Computed values

Within r2SCAN meta-GGA, NiFeSi$_{4}$ (No. 141) is found to have a ΔE$_{f}$ of -0.29 eV per atom.
Within r2SCAN meta-GGA, Fe$_{4}$MnSc (No. 216) is found to have a ΔE$_{f}$ of -0.01 eV per atom.
Within vdW-DF-cx, PaPo2Te3 (Cmcm) is found to have a ΔE$_{f}$ of -0.41 eV per atom.
Within r2SCAN+rVV10, TlI$_{2}$ (No. 14) is found to have a ΔE$_{f}$ of -0.45 eV per atom.